DFT results

Crystal; Space group; Case; Functional; r_min(Pt–As), charge state q = +1 [angstrom]
luzonite Ga3AlAs4; P-43m; interstitial Pt, an ordered alloy; HSE06; 2.47